DFT results

When Ni<sub>5</sub>PtFe<sub>2</sub> (space group Cmmm, No. 65) is calculated with GGA-PBEsol, the D(E) averaged from about 0.4 eV below to about 0.4 eV above E<sub>F</sub> is 0.911 states/eV per atom, the spin polarization near the Fermi level is -57.79 % and the maximum local spin moment is 2.897 Bohr magnetons. When Bi substituting for Sn (5-fold site) in SrRh2Sn2 (space group Cmme) (1 in 12) is calculated with optB88-vdW, the D(E) averaged from about 0.4 eV below to about 0.4 eV above E<sub>F</sub> is 0.630 states/eV per atom. When BaPt3 (space group R-3m) is calculated with GGA-PBEsol, the D(E) averaged from about 0.4 eV below to about 0.4 eV above E<sub>F</sub> is 0.485 states/eV per atom. When Cu<sub>6</sub>AgAlCo<sub>6</sub> (space group Pm, No. 6) is calculated with DFT-LDA, the D(E) averaged from about 0.4 eV below to about 0.4 eV above E<sub>F</sub> is 0.755 states/eV per atom, the spin polarization near the Fermi level is -46.35 % and the maximum local spin moment is 1.604 Bohr magnetons. We ran GGA-PBEsol on InAl<sub>2</sub>Cu<sub>3</sub>Ag<sub>6</sub> (space group C2/m, No. 12) and found that its D(E) averaged from about 0.4 eV below to about 0.4 eV above E<sub>F</sub> is 0.305 states/eV per atom, its maximum phonon frequency at Γ (simulation cell) is 257.9 cm^-1 and its enthalpy of mixing ΔH<sub>mix</sub> from the P4/mmm end members Ag<sub>2</sub>CuAl and Ag<sub>2</sub>CuIn is 6.862 meV per atom. We ran GGA-PBEsol on Ga substituting for Sn (site 2 of 4) in La3Ru2Sn7 (space group P2/m) (1 in 14) and found that its D(E) averaged from about 0.4 eV below to about 0.4 eV above E<sub>F</sub> is 0.655 states/eV per atom. We ran HISS on Ga<sub>Cu</sub> (site 1 of 2) in 2H AlCu<sub>3</sub> martensite (1 in 24) and found that its D(E) averaged from about 0.4 eV below to about 0.4 eV above E<sub>F</sub> is 0.232 states/eV per atom. When Ga<sub>Pt</sub> in tetragonal diplatinum silicide (12.5% Ga) is calculated with AM05, the D(E) averaged from about 0.4 eV below to about 0.4 eV above E<sub>F</sub> is 0.376 states/eV per atom. When a neutral Si vacancy (site 4 of 8) in Zr3Ti4NiSi8 (space group Pm) (32-atom cell) is calculated with r2SCAN+rVV10, the D(E) averaged from about 0.4 eV below to about 0.4 eV above E<sub>F</sub> is 0.558 states/eV per atom. We ran DFT-LDA on MoZr<sub>3</sub>Si<sub>2</sub> (space group Pmc2<sub>1</sub>, No. 26) and found that its D(E) averaged from about 0.4 eV below to about 0.4 eV above E<sub>F</sub> is 0.738 states/eV per atom. When Ti3C2O (space group C2/m) is calculated with HISS, the D(E) averaged from about 0.4 eV below to about 0.4 eV above E<sub>F</sub> is 0.251 states/eV per atom. When ZnLa<sub>2</sub>Si (space group P2<sub>1</sub>/m, No. 11) is calculated with r2SCAN+rVV10, the D(E) averaged from about 0.4 eV below to about 0.4 eV above E<sub>F</sub> is 0.860 states/eV per atom. When neutral V<sub>Ag</sub> in a sheet of AgBrCl (36-atom cell) is calculated with DFT-LDA, the D(E) averaged from about 0.4 eV below to about 0.4 eV above E<sub>F</sub> is 0.775 states/eV per atom. When CuNiAl12 (space group R-3) is calculated with GGA-PBEsol, the D(E) averaged from about 0.4 eV below to about 0.4 eV above E<sub>F</sub> is 0.398 states/eV per atom and the enthalpy of mixing ΔH<sub>mix</sub> from the R-3 end members NiAl<sub>6</sub> and CuAl<sub>6</sub> is -0.438 meV per atom. We ran GGA-PBEsol on neutral Cu<sub>i</sub> in GaCuTi<sub>4</sub>N<sub>2</sub> (space group P-6m2, No. 187) (32-atom cell) and found that its D(E) averaged from about 0.4 eV below to about 0.4 eV above E<sub>F</sub> is 0.573 states/eV per atom. We ran r²SCAN on CoMnNbHf (space group F-43m, No. 216) and found that its D(E) averaged from about 0.4 eV below to about 0.4 eV above E<sub>F</sub> is 0.521 states/eV per atom, its spin polarization near the Fermi level is 49.04 % and its maximum local spin moment is 1.400 Bohr magnetons. When Na<sub>Fe</sub> (next to 4 Fe and 4 Ge) in Fe<sub>3</sub>Ge (space group Fm-3m, No. 225) (1 in 24) is calculated with GGA-PBEsol, the D(E) averaged from about 0.4 eV below to about 0.4 eV above E<sub>F</sub> is 0.896 states/eV per atom, the spin polarization near the Fermi level is -3.21 %, the net spin magnetic moment per cell is 39.12 Bohr magnetons and the maximum local spin moment is 2.568 Bohr magnetons. We ran r2SCAN+SOC on Zn substituting for In in MgSc2In (space group P4/mmm) (1 in 8) (remark: doubtful: the average over energy may be far from the value at the Fermi level itself, and can even change the other way) and found that its D(E) averaged from about 0.4 eV below to about 0.4 eV above E<sub>F</sub> is 0.794 states/eV per atom. We ran HISS on neutral In<sub>Ti</sub> in InPdTi (space group P6<sub>3</sub>/mmc, No. 194) (36-atom cell) and found that its D(E) averaged from about 0.4 eV below to about 0.4 eV above E<sub>F</sub> is 0.466 states/eV per atom. When SnLaMg (space group P31m, No. 157) is calculated with r2SCAN+D3(BJ)-ATM+SOC, the D(E) averaged from about 0.4 eV below to about 0.4 eV above E<sub>F</sub> is 0.730 states/eV per atom. We ran r²SCAN on neutral V<sub>La</sub> (7-fold site) in Pb<sub>3</sub>La<sub>5</sub>Sb (space group P6<sub>3</sub>/mcm, No. 193) (36-atom cell) and found that its D(E) averaged from about 0.4 eV below to about 0.4 eV above E<sub>F</sub> is 0.677 states/eV per atom. We ran optB86b-vdW on Cu<sub>2</sub>RuSc<sub>8</sub> (space group P-1, No. 2) and found that its D(E) averaged from about 0.4 eV below to about 0.4 eV above E<sub>F</sub> is 0.873 states/eV per atom. We ran v2-sregTM on S substituting for Te (site 4 of 4) in PtPd3Te8 (space group P-3m1) (12.5% S) and found that its D(E) averaged from about 0.4 eV below to about 0.4 eV above E<sub>F</sub> is 0.457 states/eV per atom. When a neutral Zn vacancy in Zr2AuZn (space group I4/mmm) (32-atom cell) is calculated with HISS, the D(E) averaged from about 0.4 eV below to about 0.4 eV above E<sub>F</sub> is 0.770 states/eV per atom. We ran LAK on NiRu<sub>2</sub>IrLa<sub>2</sub> (space group C2/m, No. 12) and found that its D(E) averaged from about 0.4 eV below to about 0.4 eV above E<sub>F</sub> is 0.750 states/eV per atom. When MoSi2C3 (space group P63mc) is calculated with HISS, the D(E) averaged from about 0.4 eV below to about 0.4 eV above E<sub>F</sub> is 0.201 states/eV per atom. When neutral Se<sub>Zr</sub> in WC-type ZrSe (54-atom cell) is calculated with GGA-PBEsol, the D(E) averaged from about 0.4 eV below to about 0.4 eV above E<sub>F</sub> is 0.281 states/eV per atom. We ran HSE on Ta<sub>2</sub>ScBa<sub>3</sub>O<sub>9</sub> (space group P-3m1, No. 164) and found that its D(E) averaged from about 0.4 eV below to about 0.4 eV above E<sub>F</sub> is 0.180 states/eV per atom. We ran r2SCAN+rVV10 on AuGeAs<sub>2</sub> (space group I-42d, No. 122) and found that its D(E) averaged from about 0.4 eV below to about 0.4 eV above E<sub>F</sub> is 0.399 states/eV per atom. We ran r²SCAN on Ca<sub>Mg</sub> (next to 4 Ir, 4 Li and 6 Mg) in IrMgLi<sub>2</sub> (space group P-43m, No. 215) (1 in 8) and found that its D(E) averaged from about 0.4 eV below to about 0.4 eV above E<sub>F</sub> is 0.317 states/eV per atom. We ran r²SCAN on S<sub>Te</sub> in CrSc<sub>6</sub>Te<sub>2</sub> (space group P-62m, No. 189) (1 in 6) and found that its D(E) averaged from about 0.4 eV below to about 0.4 eV above E<sub>F</sub> is 0.733 states/eV per atom. We ran WC on Y<sub>5</sub>LaP<sub>6</sub> (space group C2/m, No. 12) and found that its D(E) averaged from about 0.4 eV below to about 0.4 eV above E<sub>F</sub> is 0.136 states/eV per atom.